Calculated properties

RPBE run on one adsorbed Cu atom at a B-type step (triangular microfacet) of Cu(111) with an alternating Cu–Ru step edge (remark: the same calculation in r2SCAN+rVV10 missed its lab check on metal adatoms; the added element's arrangement is assumed) finished: adsorption energy at the step foot, relative to the free atom (negative = bound) = -2.951 eV
r²SCAN+rVV10 run on one adsorbed Rh atom at a B-type step (triangular microfacet) of Rh(111) with an alternating Rh–Ag step edge (remark: this method missed its lab check on metal adatoms; the adatom is metastable, as it's lower once it enters or rearranges the surface; the slab's magnetism may be an artefact; the added element's arrangement is assumed) finished: adsorption energy at the step foot, relative to the free atom (negative = bound) = -5.022 eV
RPBE run on single Ru adatom at a B step (with a triangular microfacet) of Ru(0001), with W in every third edge site (remark: the same calculation in r2SCAN+rVV10 missed its lab check on metal adatoms; the added element's arrangement is assumed) finished: adsorption energy at the step foot, relative to the free atom (negative = bound) = -5.403 eV
RPBE run on single adatom of Rh at a step of type A (square microfacet) on Ir(111) (remark: the same calculation in r2SCAN+rVV10 missed its lab check on metal adatoms) finished: adsorption energy at the step foot, relative to the free atom (negative = bound) = -5.189 eV